Calculations on CdV2O6 (cadmium metavanadate) in Pnma with r2SCAN, harmonic yield a lowest optical phonon at Γ (negative if imaginary) by r2SCAN of 55 cm⁻¹, a highest phonon at Γ without the LO shift by r2SCAN of 1026 cm⁻¹, a lowest phonon among the waves that double the cell (negative if imaginary) by r2SCAN of 34 cm⁻¹, a most imaginary phonon (negative, or 0 if there is none) by r2SCAN of 0 cm⁻¹, a top of the phonon spectrum by r2SCAN of 1026 cm⁻¹ and a mean phonon frequency by r2SCAN of 386 cm⁻¹.

With DFT-HSE06, we obtain for PdSi64 in P-43m a computed band gap with spin-orbit coupling of 1.10 eV.

Calculations on Tm2Rh3Al9 in Cmcm with DFT-r2SCAN yield a volume of 16 Å³/atom.

Calculations on MoCd8Zn7Si16P32 in I-4 with DFT-HSE06 yield a computed band gap of 1.3 eV.